Crystal  System  Theory  Remark  Bader charge on the attacked P atom [e]  Double-bond O Bader charge [e]
P2O5-SiO2 glass with an atomic ratio Si:P of 8:1 (model composition Si32P4O74)  reaction P=O + H2O → P(OH)-OH of one molecule with one P=O bond, at one 1.45 Å bond picked as typical, with the attacked P bonded to O at 1.45, O at 1.55, O at 1.55 and O at 1.59 Å, and the double bond's O to 1 P, before the molecule comes  r2SCAN+rVV10  the glass is a bond-switching model  3.78  -1.48
borophosphosilicate glass with three B and two P to 14 Si (modelled as Si28B6P4O75)  reaction P=O + H2O → P(OH)-OH of one molecule with one P=O bond, at one 1.46 Å bond picked for a low product, with the attacked P bonded to 4 O, and the double bond's O to 1 P, before the molecule comes  r2SCAN+rVV10  the glass is a bond-switching model  3.76  -1.47